Within HSE06 hybrid DFT, CsReF8 [P4/nmm] is found to have a computed largest gap near E_F of 3.794 eV and a computed energy of the lowest unoccupied state relative to the highest occupied state of 3.794 eV. N_C in yttrium platinum borocarbide (YPt2B2C) [I4/mmm, tetragonal] (11.1% N doping) was studied in HSE06 hybrid DFT, where its average DOS within approximately ±0.4 eV of the Fermi level equals 0.240 states/eV per atom. Within GGA-PBEsol, a (010)-oriented surface of BaPb4Se5 [Immm, orthorhombic] (12.4 Å thick film) is found to have a surface energy γ of 0.24 J m-2. A (100)-oriented surface of Zn2In3 [P4/mbm, tetragonal] (10.8 Å thick film) was studied in r2SCAN meta-GGA, where its workfunction equals 4.18 eV. V_Pd^{0} (site 3 of 4) in Sr3YPd8 [Cm, monoclinic] (36 atoms per supercell) was studied in rev-vdW-DF2, where its average DOS within approximately ±0.4 eV of the Fermi level equals 0.524 states/eV per atom. SrMnF6 [R-3m, rhombohedral] was studied in PBEsol+U, where its bulk modulus K equals 67 GPa. Nb substituting for Ti (next to 2 Al, 12 Co and 2 Ti) in Ti2TaCo8Al [Pmm2] (1 in 4) was studied in MACE-MPA-0 (machine-learned potential), where its energy of substitution equals 0.38 eV. A (010)-oriented surface of FePd6Au5 [Cmmm, orthorhombic] (17.9 Å thick film) was studied in r2SCAN meta-GGA, where its workfunction equals 5.18 eV. Within GGA-PBEsol, Al substituting for Ga in Fe6GaSi [P4/mmm] (1 in 4) is found to have a cell length a of 3.953 Å, a lattice parameter c of 5.611 Å, a mean distance between the dopant and its 8 nearest neighbours of 2.454 Å and a per-atom volume change ΔV/V_0 of -0.085 %. Pb substituting for Al in Fe6GaAl [P4/mmm] (1 in 4) was studied in r2SCAN+rVV10, where its energy of substitution equals 2.43 eV. A (100)-oriented surface of KTlS [P2_1/m, monoclinic] (16.7 Å thick film) was studied in r2SCAN+SOC, where its VBM depth below vacuum equals 3.49 eV. Within GGA-PBEsol, a (11-20)-oriented surface of CsClF6 [R-3, rhombohedral] (3.9 Å thick film) is found to have a surface energy γ of 0.07 J m-2. Ru_Ir in Ca4Ir [I4_1/amd, tetragonal] (site fraction 1/6) was studied in SG4, where its average DOS within approximately ±0.4 eV of the Fermi level equals 0.608 states/eV per atom. Within r2SCAN meta-GGA, a (110)-oriented surface of Ti5Co4Cu [P4/mmm, tetragonal] (4.1 Å thick film) (remark: doubtful) is found to have a total magnetic moment per atom of 0.10 μB/atom. Within HSE06 hybrid DFT, a (11-20)-oriented surface of Y3C2 [R-3m, rhombohedral] (3.6 Å thick film) (remark: doubtful: it includes the strain energy of another functional's geometry) is found to have a surface energy γ of 1.19 J m-2. Within HSE06 hybrid DFT, a (100)-oriented surface of TiPtSi2 [Pmn2_1, orthorhombic] (4.0 Å thick film) is found to have a computed E_g of 0.00 eV.